First-principles data

| Compound | Symmetry | System | Theory | Remark | Result |
|---|---|---|---|---|---|
| Fe2CoNiB4 | Pm | - | SevenNet-l3i5 (machine-learned potential) | - | Voigt–Reuss–Hill shear modulus 85.91 GPa; aggregate Young's modulus Y (VRH) 229.3 GPa; νH 0.335 |
| Zr3CN2 | P-3m1 | neutral nitrogen self-interstitial, supercell of 36 atoms | DFT-PBEsol | - | largest host-atom relaxation distance 0.172 Å |
| Si2CGe | P3m1 | (11-20) surface plane, 8.7 Å slab | DFT-PBE | doubtful | near-Fermi-level density of states (DOS, window half-width ≈ 0.2 eV) 0.143 states/eV per atom |
| W2Cr5 | C2/m | (110) surface plane, 8.0 Å slab | SevenNet-0 (machine-learned potential) | - | E_surf 3.33 J/m² |